Formula & Method & Ideal work of separation (W_sep) [J/m²] & Minimum interfacial distance [Å] & Interfacial dipole energy [eV] \\
\hline
rhombohedral FeBO3(0001)/trigonal HfS2(0001) & r2SCAN+rVV10 & 0.215 & 2.86 & 0.0758 \\